## InAlBi2 (space group I-42d)
PET-MAD-S 1.6 (machine-learned potential) results
remark: without LO-TO splitting
highest phonon wavenumber at q = 0 (without LO–TO splitting): 289 cm-1

## Ba2SrCaC4O12 (space group Pm)
DFT (PBEsol) results
remark: without LO-TO splitting
highest phonon wavenumber at q = 0 (without LO–TO splitting): 1514 cm-1

## Eu2AgMg (space group Amm2)
DFT (PBEsol) results
remark: without LO-TO splitting
highest phonon wavenumber at q = 0 (without LO–TO splitting): 217 cm-1

## MgCdSc8Zr2 (space group I4/mmm)
PET-OMat-S (machine-learned potential) results
remark: without LO-TO splitting
highest phonon wavenumber at q = 0 (without LO–TO splitting): 231 cm-1

## PbBi2O4 (space group R-3m)
r²SCAN+rVV10 results
remark: without LO-TO splitting
highest phonon wavenumber at q = 0 (without LO–TO splitting): 661 cm-1

## InGa2BSb3P (space group Cm), (010) in-plane biaxial strain of +2%
PET-OMat-S (machine-learned potential) results
remark: without LO-TO splitting
highest phonon wavenumber at q = 0 (without LO–TO splitting): 553 cm-1

## GeSiO4 (space group Pmmm)
DFT (PBEsol) results
remark: without LO-TO splitting
highest phonon wavenumber at q = 0 (without LO–TO splitting): 893 cm-1

## B1 yttrium mononitride, +3% [001] uniaxial strain
DFT (PBEsol) results
remark: without LO-TO splitting
highest phonon wavenumber at q = 0 (without LO–TO splitting): 226 cm-1

## YNiP2 (space group I-4m2)
optB88-vdW results
remark: without LO-TO splitting
highest phonon wavenumber at q = 0 (without LO–TO splitting): 373 cm-1

## Hf2WSn3 (space group R-3m)
HSE06 hybrid DFT results
remark: without LO-TO splitting
highest phonon wavenumber at q = 0 (without LO–TO splitting): 300 cm-1

## CdHg3O4 (space group Pm), (010) in-plane biaxial strain of -1%
PET-MAD-S 1.6+D3(BJ) (machine-learned potential) results
remark: without LO-TO splitting
highest phonon wavenumber at q = 0 (without LO–TO splitting): 598 cm-1

## CsRhSe2 (space group R-3m)
r2SCAN meta-GGA results
remark: without LO-TO splitting
highest phonon wavenumber at q = 0 (without LO–TO splitting): 228 cm-1

## Ba2ZrTiN4 (space group P4mm), (001) in-plane biaxial strain of +2.4%
DFT-LDA results
remark: without LO-TO splitting
highest phonon wavenumber at q = 0 (without LO–TO splitting): 793 cm-1

## ZrTi2GeO8 (space group I-4)
PBEsol0 results
remark: without LO-TO splitting
highest phonon wavenumber at q = 0 (without LO–TO splitting): 818 cm-1

## SrGeTa2O8 (space group C2/m)
CHGNet 0.3.0 (machine-learned potential) results
remark: without LO-TO splitting
highest phonon wavenumber at q = 0 (without LO–TO splitting): 880 cm-1

## Ga3AlN4 (space group I-42m), -1.5% [001] uniaxial strain
DFT (PBEsol) results
remark: without LO-TO splitting
highest phonon wavenumber at q = 0 (without LO–TO splitting): 707 cm-1